First-principles data

[ωB97M-V//r2SCAN+rVV10] Si₀.₅Ge₀.₅(100)-(2×1) surface, each dimer atom capped by one Cl, etch step (*Si)SiCl3 → *SiCl + SiCl2(g) (SiCl2 leaving; once the site has reacted with 2 Cl2), 1.22 nm² cell (remark: r2SCAN+rVV10 missed its lab check on barriers; includes the strain of a crowded layer; one random arrangement of the alloy): reaction barrier = 0.90 eV, reverse barrier from the adsorbed products = 0.42 eV
[HISS] near-interface V_Ge in a SiO₂/Si₀.₇₅Ge₀.₂₅(001) stack (Si₀.₇₅Ge₀.₂₅ strained to the Si lattice), 6.3 Å into the Si0.75Ge0.25 from interface 1, at a site bonded to 1 Ge + 3 Si, Fermi level at the VBM of Si0.75Ge0.25, against Ge (remark: one site in one model; not checked against measurements): E^f (q = 0) = 4.51 eV, E^f (q = -1) = 5.03 eV
[ωB97M-V//ωB97X-D3(BJ)] gas-phase dissociation SiHMe3 → SiMe3 + H (remark: not checked against measurements): D_0 = 4.05 eV
[optB88-vdW//rev-vdW-DF2] dissociation of adsorbed Al(CH₃CH(CH₂)CH₃)2Cl into adsorbed Al(CH₃CH(CH₂)CH₃)Cl and CH₃CH(CH₂)CH₃ on Al/Ni-terminated NiAl(110) (remark: this method puts whole depositions too far uphill): reaction energy with each species adsorbed separately = 0.21 eV
[transition-state theory on optB88-vdW//r2SCAN+rVV10] bare W(110) surface, Mo(CO)6 adsorbed on a full inhibitor layer of thiophene (bound by thiophene → C4H4S*; 2.7 per nm²), less one molecule per cell,, 1.48 nm² cell, gas at 10 Pa (remark: not checked against measurements; with estimated vibrations): log10(equilibrium coverage) of the molecularly adsorbed species at 250 °C, as a fraction of sites and with reactions neglected = -6.9
[r2SCAN] a-InZnO (In:Zn = 1:1), O atom (neighbours Zn at 1.89 Å (which has 4 O), Zn at 1.90 Å (4 O), In at 2.04 Å (4 O); 3.15 Å from the defect) at an O vacancy (charge +1; the missing O was bonded to 1 In and 3 Zn; nearest metals In at 1.8 Å, Zn at 1.9 Å, Zn at 2.2 Å, Zn at 2.6 Å and Zn at 3.3 Å) (remark: not checked against measurements; a learned potential made the glass; it may ionize in a larger cell; this form is never the stable one in HSE06): one-third of the trace of the ¹⁷O hyperfine tensor = -30.1 MHz, ¹⁷O hyperfine tensor eigenvalue closest to zero = -20.9 MHz, ¹⁷O hyperfine tensor eigenvalue of second-largest magnitude = -21.1 MHz, principal ¹⁷O HFCC (largest in magnitude) = -48.4 MHz
[r2SCAN+rVV10//rev-vdW-DF2] CH₃CC* + O* → CH₂CC* + OH* on Mo(110) (remark: the same calculation in rev-vdW-DF2 missed its lab check): E_act vs. separately adsorbed reactants = 1.78 eV
[PBE0-D3(BJ)//ωB97X-D3(BJ)] gaseous SiF2ClBr, name: bromochlorodifluorosilane (remark: not checked against measurements): AEA = 0.81 eV, vertical detachment energy (VDE) of the anion = 2.91 eV